Formula; Space group; System; Method; Remark; Isotropic hf interaction constant a of ⁶⁹Ga [MHz]; Axial hyperfine coupling constant b of ⁶⁹Ga (with A∥ = a + 2b) [MHz]
wurtzite GaN; P63mc; Al on Ga's site next to Ca on Ga's site, charge 0, spin 1/2, about C1 symmetry, nucleus: Ga with 4 N at 1.93 to 1.96 Å, 1.96 Å from the atom with the most spin; r²SCAN on HSE06 geometries; "the isotropic part lacks core polarization; in a test radical the isotropic part was over 25% off the all-electron value"; -89.0; 2.14
gallium(III) arsenide; -; Te_As–V_Ga center, charge -1, spin 1/2, about Cs symmetry, nucleus: Ga with 4 As at 2.45 to 2.48 Å, 2.45 Å from the atom with the most spin, mean of 2 alike; r²SCAN on HSE06 geometries; "sensitive to the k-mesh; the isotropic part lacks core polarization; in a test radical the isotropic part was over 25% off the all-electron value"; -26.6; 5.33
beta-Ga2O3; C2/m; Li on Ga's site next to S on O's site, charge -1, spin 1/2, on the Ga site with 4 O at a mean 1.84 Å and the O site with 3 Ga at a mean 1.91 Å, about Cs symmetry, nucleus: Ga with 4 O at 1.79 to 1.88 Å, 3.36 Å from the atom with the most spin, mean of 2 alike; PBEsol on HSE06 geometries; "this charge is never the stable one; the isotropic part lacks core polarization"; -13.8; 0.45
gallium(III) phosphide; -; Mg_Ga–V_P center, charge -1, spin 1/2, about Cs symmetry, nucleus: Ga with 4 P at 2.35 to 2.36 Å, 3.95 Å from the atom with the most spin, mean of 2 alike; DD-PBE0 on HSE06 geometries; the isotropic part lacks core polarization; 123; 5.98